{"compound": "Ba2 Se5 Si1", "space_group": "#8", "method": "MS-B86bl", "reciprocal of the direction-averaged inverse hole effective mass [m0]": 0.962}
{"compound": "Sc2Ge2S7", "space_group": "C2/m", "method": "mTASK", "reciprocal of the direction-averaged inverse hole effective mass [m0]": 0.670}
{"compound": "O4 Sr1 Te1", "space_group": "#13", "method": "v2-sregTM", "reciprocal of the direction-averaged inverse hole effective mass [m0]": 2.504}
{"compound": "Li2 S3 Si1", "space_group": "#9", "method": "HSEsol+SOC", "remark": "doubtful", "reciprocal of the direction-averaged inverse hole effective mass [m0]": 1.946}
{"compound": "Ca1 S2 Te1 Zn2", "space_group": "#156", "method": "DFT (PBEsol)", "reciprocal of the direction-averaged inverse hole effective mass [m0]": 0.268, "elastic stiffness c11 [GPa]": 74.46, "elastic stiffness c12 [GPa]": 39.32, "elastic stiffness c13 [GPa]": 35.82, "elastic stiffness c33 [GPa]": 93.65}
{"compound": "Mg2 Pb3 S3 Se2", "space_group": "#166", "method": "DFT-LDA", "reciprocal of the direction-averaged inverse hole effective mass [m0]": 0.232}
{"compound": "HHgCl3", "space_group": "P-1", "method": "r2SCAN+D3(BJ)", "remark": "doubtful", "reciprocal of the direction-averaged inverse hole effective mass [m0]": 1.733}
{"compound": "ordered InSe0.5S0.5", "space_group": "#10", "method": "r2SCAN+D3(BJ)", "reciprocal of the direction-averaged inverse hole effective mass [m0]": 0.274, "highest Γ-point phonon frequency of the simulation cell [1/cm]": 295.2, "ΔE_mix vs. R-3m InS and R-3m InSe [meV per atom]": 2.668}
{"compound": "As1 O3 Sc1", "space_group": "#160", "method": "r2SCAN meta-GGA", "reciprocal of the direction-averaged inverse hole effective mass [m0]": 1.858}
{"compound": "Al2 Se4 Te1", "space_group": "#87", "method": "DFT (PBEsol)", "reciprocal of the direction-averaged inverse hole effective mass [m0]": 0.867, "Voigt–Reuss–Hill shear modulus [GPa]": 21.90, "isotropic Young's modulus in the Voigt–Reuss–Hill (VRH) scheme [GPa]": 50.29, "elastic stiffness c11 [GPa]": 51.24, "elastic stiffness c12 [GPa]": -4.56}
{"compound": "B2 F2 O3 Sn1", "space_group": "#157", "method": "rVV10", "reciprocal of the direction-averaged inverse hole effective mass [m0]": 1.535, "Voigt–Reuss–Hill shear modulus [GPa]": 50.54, "isotropic Young's modulus in the Voigt–Reuss–Hill (VRH) scheme [GPa]": 122.5, "elastic stiffness c11 [GPa]": 228.8, "elastic stiffness c12 [GPa]": 62.53}
{"compound": "BaGa2H6", "space_group": "R3m", "method": "r2SCAN+D3(BJ)", "remark": "doubtful", "reciprocal of the direction-averaged inverse hole effective mass [m0]": 1.163}
{"compound": "Ga1 O4 Sb1", "space_group": "#216", "method": "r2SCAN+D3(BJ)", "remark": "doubtful", "reciprocal of the direction-averaged inverse hole effective mass [m0]": 2.577}
{"compound": "ordered RbMg0.5Hg0.5F3", "space_group": "#225", "method": "DFT (PBEsol)", "remark": "doubtful", "reciprocal of the direction-averaged inverse hole effective mass [m0]": 3.995}
{"compound": "O2 Sr1 Zn1", "space_group": "#152", "method": "DFT (PBEsol)", "reciprocal of the direction-averaged inverse hole effective mass [m0]": 2.769, "Voigt–Reuss–Hill shear modulus [GPa]": 30.51, "isotropic Young's modulus in the Voigt–Reuss–Hill (VRH) scheme [GPa]": 83.14, "elastic stiffness c11 [GPa]": 148.5, "elastic stiffness c12 [GPa]": 94.52, "elastic stiffness c13 [GPa]": 73.89}
{"compound": "InAl4P5", "space_group": "R3m", "method": "vdW-DF3-opt2", "reciprocal of the direction-averaged inverse hole effective mass [m0]": 0.362}
{"compound": "ordered Mg0.5Zn0.5InF3", "space_group": "#225", "method": "DFT (PBEsol)", "reciprocal of the direction-averaged inverse hole effective mass [m0]": 1.435, "Voigt–Reuss–Hill shear modulus [GPa]": 31.13, "isotropic Young's modulus in the Voigt–Reuss–Hill (VRH) scheme [GPa]": 82.57, "elastic stiffness c11 [GPa]": 117.2, "elastic stiffness c12 [GPa]": 60.05}
{"compound": "Al4 O10 Si1 Zr1", "space_group": "#38", "method": "r2SCAN meta-GGA", "reciprocal of the direction-averaged inverse hole effective mass [m0]": 1.348, "highest Γ-point phonon frequency of the simulation cell [1/cm]": 931.6, "ΔE_mix vs. Cmcm Al2SiO5 and Cmcm Al2ZrO5 [meV per atom]": 23.28}
{"compound": "In3Al4P4As3", "space_group": "R3m", "method": "DFT (PBEsol)", "reciprocal of the direction-averaged inverse hole effective mass [m0]": 0.238}
{"compound": "Ca2 Se3 Sr1", "space_group": "#164", "method": "DFT-LDA", "reciprocal of the direction-averaged inverse hole effective mass [m0]": 0.364}
{"compound": "As1 Be2 P1 Sr1", "space_group": "#107", "method": "r2SCAN meta-GGA", "reciprocal of the direction-averaged inverse hole effective mass [m0]": 0.234}
{"compound": "LiYTe2", "space_group": "P3m1", "method": "r2SCAN meta-GGA", "reciprocal of the direction-averaged inverse hole effective mass [m0]": 0.385}
{"compound": "Se1 Te2 Zn3", "space_group": "#44", "method": "r2SCAN meta-GGA", "reciprocal of the direction-averaged inverse hole effective mass [m0]": 0.250}
{"compound": "Ba1 C1 Cs1 F1 O3", "space_group": "#187", "method": "r2SCAN+D4", "remark": "doubtful", "reciprocal of the direction-averaged inverse hole effective mass [m0]": 4.977}
{"compound": "Al5 O3 P3", "space_group": "#25", "method": "DFT (PBEsol)", "reciprocal of the direction-averaged inverse hole effective mass [m0]": 0.394, "Voigt–Reuss–Hill shear modulus [GPa]": 35.41, "isotropic Young's modulus in the Voigt–Reuss–Hill (VRH) scheme [GPa]": 92.89, "νH": 0.311, "longitudinal wave speed cL in a polycrystal [km/s]": 7.445}
{"compound": "Al1 In1 Mg1 O4", "space_group": "#160", "method": "vdW-DF-cx", "reciprocal of the direction-averaged inverse hole effective mass [m0]": 2.571}
{"compound": "Cu2 S5 Sr2 Th1", "space_group": "#12", "method": "DFT (PBEsol)", "reciprocal of the direction-averaged inverse hole effective mass [m0]": 0.639, "Voigt–Reuss–Hill shear modulus [GPa]": 28.55, "isotropic Young's modulus in the Voigt–Reuss–Hill (VRH) scheme [GPa]": 72.86, "νH": 0.276, "longitudinal wave speed cL in a polycrystal [km/s]": 4.143}
{"compound": "Ge5SSe2Te2", "space_group": "Cm", "method": "MGGAC", "reciprocal of the direction-averaged inverse hole effective mass [m0]": 0.476}
{"compound": "ordered CsIn0.5Ga0.5Se2", "space_group": "#5", "method": "HSE06 hybrid DFT", "remark": "doubtful", "reciprocal of the direction-averaged inverse hole effective mass [m0]": 1.362}
{"compound": "Br1 Cl1 H2 Na4 O2", "space_group": "#6", "method": "mTASK", "remark": "doubtful", "reciprocal of the direction-averaged inverse hole effective mass [m0]": 1.787}
{"compound": "YSc2In3S6", "space_group": "C2/m", "method": "r2SCAN+rVV10", "reciprocal of the direction-averaged inverse hole effective mass [m0]": 0.288}
{"compound": "N1 O3 Tl1", "space_group": "#160", "method": "vdW-DF-cx", "remark": "doubtful: it relaxed to a cell whose proportions differ from the given one's by over 8%", "reciprocal of the direction-averaged inverse hole effective mass [m0]": 3.637}